compound & symmetry & method & energy above competing phases [meV/atom] \\
\hline
CaBe(CO$_{3}$)$_{2}$ & C222$_{1}$ & HSE & 12 \\
CsTlSn$_{2}$Te$_{6}$ & P1 & r²SCAN & 51 \\